DFT results

Ba(N3)2 (P21/m), interstitial H | r2SCAN, against HSE06's band edges | donor ionisation energy (E<sub>C</sub> − E<sub>D</sub>): 2.94 eV | acceptor charge transition level referenced to the VBM: 4.28 eV | energy separation between the deepest defect level and the nearest band edge: 2.15 eV
tetragonal Na<sub>5</sub>Sr<sub>2</sub>Sb<sub>3</sub> (I4/mmm), H in an interstitial position (H<sub>i</sub>) | r2SCAN, against HSE06's band edges | donor ionisation energy (E<sub>C</sub> − E<sub>D</sub>): 0.97 eV | H<sub>i</sub> acceptor level above the VBM: 0.37 eV | energy separation between the deepest defect level and the nearest band edge: 0.37 eV
monoclinic LaCuSe<sub>2</sub> (P2<sub>1</sub>/c), H in an interstitial position (H<sub>i</sub>) | r2SCAN, against HSE06's band edges | donor ionisation energy (E<sub>C</sub> − E<sub>D</sub>): 1.04 eV | H<sub>i</sub> acceptor level above the VBM: 0.74 eV | energy separation between the deepest defect level and the nearest band edge: 0.74 eV
monoclinic AsPSe<sub>3</sub> (P2<sub>1</sub>/c), H in an interstitial position (H<sub>i</sub>) | r2SCAN+rVV10, against HSE06's band edges | donor ionisation energy (E<sub>C</sub> − E<sub>D</sub>): 1.29 eV | H<sub>i</sub> acceptor level above the VBM: 1.02 eV | energy separation between the deepest defect level and the nearest band edge: 1.02 eV
LaTh3N5 (R3m), interstitial H | r2SCAN, against HSE06's band edges | donor ionisation energy (E<sub>C</sub> − E<sub>D</sub>): 0.60 eV | H<sub>i</sub> acceptor level above the VBM: 1.38 eV | energy separation between the deepest defect level and the nearest band edge: 0.60 eV
monoclinic In<sub>2</sub>ZrI<sub>6</sub> (P2<sub>1</sub>/c), H in an interstitial position (H<sub>i</sub>) | r2SCAN+rVV10, against HSE06's band edges | donor ionisation energy (E<sub>C</sub> − E<sub>D</sub>): 1.05 eV | H<sub>i</sub> acceptor level above the VBM: 0.81 eV | energy separation between the deepest defect level and the nearest band edge: 0.81 eV
PbHfO3 (R3c), Sc on Hf's site | r2SCAN, against HSE06's band edges | donor ionisation energy (E<sub>C</sub> − E<sub>D</sub>): 4.08 eV | E<sub>A</sub> − E<sub>V</sub>: 0.39 eV | energy separation between the deepest defect level and the nearest band edge: 0.39 eV
tetragonal Cu<sub>2</sub>ZnI<sub>4</sub> (I-4), H in an interstitial position (H<sub>i</sub>) | r2SCAN, against HSE06's band edges | donor ionisation energy (E<sub>C</sub> − E<sub>D</sub>): 2.27 eV | H<sub>i</sub> acceptor level above the VBM: 1.33 eV | energy separation between the deepest defect level and the nearest band edge: 1.33 eV
CsCu3S2 (P-3m1), interstitial H | r2SCAN+rVV10, against HSE06's band edges | donor ionisation energy (E<sub>C</sub> − E<sub>D</sub>): 2.22 eV | H<sub>i</sub> acceptor level above the VBM: 1.56 eV | energy separation between the deepest defect level and the nearest band edge: 1.04 eV
tetragonal Ca<sub>2</sub>BiI (I4<sub>1</sub>/amd), H in an interstitial position (H<sub>i</sub>) | r2SCAN+rVV10, against HSE06's band edges | donor ionisation energy (E<sub>C</sub> − E<sub>D</sub>): 0.89 eV | acceptor charge transition level referenced to the VBM: 0.73 eV | energy separation between the deepest defect level and the nearest band edge: 0.73 eV
Cu2InNbSe4 (Ama2, #40), hydrogen at an interstitial site | r2SCAN, against HSE06's band edges | donor ionisation energy (E<sub>C</sub> − E<sub>D</sub>): 1.03 eV | acceptor charge transition level referenced to the VBM: 1.07 eV | energy separation between the deepest defect level and the nearest band edge: 1.03 eV | formation energy of interstitial H⁺ with the Fermi level at the valence band maximum (H<sub>2</sub> gas reference): 0.38 eV
tetragonal Al<sub>2</sub>TeSe<sub>2</sub> (I4<sub>1</sub>md), P incorporated on the Se sublattice (P<sub>Se</sub>) | r2SCAN+rVV10, against HSE06's band edges | donor ionisation energy (E<sub>C</sub> − E<sub>D</sub>): 2.88 eV | acceptor charge transition level referenced to the VBM: 0.81 eV | energy separation between the deepest defect level and the nearest band edge: 0.81 eV
cubic ZnIr<sub>2</sub>Se<sub>4</sub> (Fd-3m), H in an interstitial position (H<sub>i</sub>) | r2SCAN, against HSE06's band edges | donor ionisation energy (E<sub>C</sub> − E<sub>D</sub>): 0.85 eV | H<sub>i</sub> acceptor level above the VBM: 0.79 eV | energy separation between the deepest defect level and the nearest band edge: 0.79 eV
trigonal CaCu<sub>2</sub>S<sub>2</sub> (P-3m1), P incorporated on the S sublattice (P<sub>S</sub>) | r2SCAN, against HSE06's band edges | donor ionisation energy (E<sub>C</sub> − E<sub>D</sub>): 2.42 eV | E<sub>A</sub> − E<sub>V</sub>: 0.19 eV | energy separation between the deepest defect level and the nearest band edge: 0.19 eV
monoclinic CuNbCl<sub>6</sub> (Cm), H in an interstitial position (H<sub>i</sub>) | r2SCAN+rVV10, against HSE06's band edges | donor ionisation energy (E<sub>C</sub> − E<sub>D</sub>): 0.72 eV | H<sub>i</sub> acceptor level above the VBM: 2.30 eV | energy separation between the deepest defect level and the nearest band edge: 0.72 eV
monoclinic Ba<sub>2</sub>Ag<sub>2</sub>O<sub>3</sub> (C2/m), N incorporated on the O sublattice (N<sub>O</sub>) | r2SCAN, against HSE06's band edges | donor ionisation energy (E<sub>C</sub> − E<sub>D</sub>): 2.02 eV | acceptor charge transition level referenced to the VBM: 2.29 eV | energy separation between the deepest defect level and the nearest band edge: 1.08 eV
Li2HfI6 (R-3), Te on I's site | r2SCAN+rVV10, against HSE06's band edges | donor ionisation energy (E<sub>C</sub> − E<sub>D</sub>): 2.21 eV | acceptor charge transition level referenced to the VBM: 1.24 eV | energy separation between the deepest defect level and the nearest band edge: 1.24 eV
cubic CdRh<sub>2</sub>S<sub>4</sub> (Fd-3m), H in an interstitial position (H<sub>i</sub>) | r2SCAN+rVV10, against HSE06's band edges | donor ionisation energy (E<sub>C</sub> − E<sub>D</sub>): 0.59 eV | H<sub>i</sub> acceptor level above the VBM: 1.72 eV | energy separation between the deepest defect level and the nearest band edge: 0.59 eV
orthorhombic CsYHgSe<sub>3</sub> (Cmcm), H in an interstitial position (H<sub>i</sub>) | r2SCAN+rVV10, against HSE06's band edges | donor ionisation energy (E<sub>C</sub> − E<sub>D</sub>): 0.76 eV | acceptor charge transition level referenced to the VBM: 1.60 eV | energy separation between the deepest defect level and the nearest band edge: 0.76 eV
rhombohedral TlLaTe<sub>2</sub> (R-3m), H in an interstitial position (H<sub>i</sub>) | r2SCAN+rVV10, against HSE06's band edges | donor ionisation energy (E<sub>C</sub> − E<sub>D</sub>): 1.33 eV
orthorhombic YAlS<sub>3</sub> (Pnma), P incorporated on the S sublattice (P<sub>S</sub>) | r2SCAN+rVV10, against HSE06's band edges | donor ionisation energy (E<sub>C</sub> − E<sub>D</sub>): 1.98 eV | E<sub>A</sub> − E<sub>V</sub>: 1.21 eV | energy separation between the deepest defect level and the nearest band edge: 1.21 eV
orthorhombic CdPbSb<sub>2</sub>As<sub>4</sub>P<sub>8</sub> (Pnma), H in an interstitial position (H<sub>i</sub>) | r2SCAN, against HSE06's band edges | donor ionisation energy (E<sub>C</sub> − E<sub>D</sub>): 0.46 eV | acceptor charge transition level referenced to the VBM: 0.54 eV | energy separation between the deepest defect level and the nearest band edge: 0.46 eV
orthorhombic CdPbSb<sub>2</sub>P<sub>12</sub> (Pnma), H in an interstitial position (H<sub>i</sub>) | r2SCAN, against HSE06's band edges | donor ionisation energy (E<sub>C</sub> − E<sub>D</sub>): 0.66 eV | acceptor charge transition level referenced to the VBM: 0.37 eV | energy separation between the deepest defect level and the nearest band edge: 0.37 eV
tetragonal SrAu<sub>2</sub>O<sub>2</sub> (I4<sub>1</sub>/amd), N incorporated on the O sublattice (N<sub>O</sub>) | r2SCAN, against HSE06's band edges | donor ionisation energy (E<sub>C</sub> − E<sub>D</sub>): 2.23 eV | E<sub>A</sub> − E<sub>V</sub>: 0.65 eV | energy separation between the deepest defect level and the nearest band edge: 0.65 eV
rhombohedral NaScSe<sub>2</sub> (R-3m), H in an interstitial position (H<sub>i</sub>) | r2SCAN+rVV10, against HSE06's band edges | donor ionisation energy (E<sub>C</sub> − E<sub>D</sub>): 0.95 eV | H<sub>i</sub> acceptor level above the VBM: 1.23 eV | energy separation between the deepest defect level and the nearest band edge: 0.95 eV
KNbO2 (P63/mmc), interstitial H | r2SCAN, against HSE06's band edges | donor ionisation energy (E<sub>C</sub> − E<sub>D</sub>): 0.64 eV | H<sub>i</sub> acceptor level above the VBM: 1.20 eV | energy separation between the deepest defect level and the nearest band edge: 0.64 eV
monoclinic BaP<sub>3</sub> (C2/m), H in an interstitial position (H<sub>i</sub>) | a hydrogen-like model (on r2SCAN+rVV10's band mass) | donor ionisation energy (E<sub>C</sub> − E<sub>D</sub>): 0.03 eV | energy separation between the deepest defect level and the nearest band edge: 0.03 eV
orthorhombic Li<sub>3</sub>AlTe<sub>3</sub> (C222<sub>1</sub>), Sb incorporated on the Te sublattice (Sb<sub>Te</sub>) | r2SCAN+rVV10, against HSE06's band edges | donor ionisation energy (E<sub>C</sub> − E<sub>D</sub>): 2.32 eV | dopant acceptor ionisation energy from the valence-band edge: 1.30 eV | energy separation between the deepest defect level and the nearest band edge: 1.30 eV
tetragonal Pb<sub>4</sub>PtTi<sub>3</sub>O<sub>12</sub> (I4mm), Tl incorporated on the Pb sublattice (Tl<sub>Pb</sub>) | r2SCAN, against HSE06's band edges | donor ionisation energy (E<sub>C</sub> − E<sub>D</sub>): 2.03 eV | acceptor charge transition level referenced to the VBM: 0.98 eV | energy separation between the deepest defect level and the nearest band edge: 0.98 eV
monoclinic Li<sub>3</sub>YI<sub>6</sub> (C2/m), Te incorporated on the I sublattice (Te<sub>I</sub>) | r2SCAN+rVV10, against HSE06's band edges | donor ionisation energy (E<sub>C</sub> − E<sub>D</sub>): 2.99 eV | acceptor charge transition level referenced to the VBM: 1.51 eV | energy separation between the deepest defect level and the nearest band edge: 1.51 eV
orthorhombic Ca<sub>3</sub>Sb<sub>2</sub> (Pnma), H in an interstitial position (H<sub>i</sub>) | r2SCAN+rVV10, against HSE06's band edges | donor ionisation energy (E<sub>C</sub> − E<sub>D</sub>): 1.34 eV | H<sub>i</sub> acceptor level above the VBM: 0.29 eV | energy separation between the deepest defect level and the nearest band edge: 0.29 eV
hexagonal KZnSb (P6<sub>3</sub>/mmc), H in an interstitial position (H<sub>i</sub>) | r2SCAN+rVV10, against HSE06's band edges | donor ionisation energy (E<sub>C</sub> − E<sub>D</sub>): 1.20 eV | H<sub>i</sub> acceptor level above the VBM: 0.21 eV | energy separation between the deepest defect level and the nearest band edge: 0.21 eV